a-In-Zn-O (cation ratio In:Zn = 1:1), Zn atom (bonded to 4 O; 3.25 Å from the defect) at interstitial H (charge +1; as a hydroxyl; nearest metals In at 2.6 Å, In at 2.7 Å, In at 2.8 Å, Zn at 3.0 Å and In at 3.1 Å)
functional: r2SCAN
remark: not checked against measurements; a learned potential made the glass; without the cell's charged background, about 0.2 eV higher per unit of positive charge; with the core hole its sign may differ
Zn 1s XPS binding energy shift (initial-state approximation) referenced to the mean of all Zn sites in the defect-free film: 0.19 eV
initial-state Zn 1s core-level binding energy shift relative to the same atom in the defect-free structure: 0.04 eV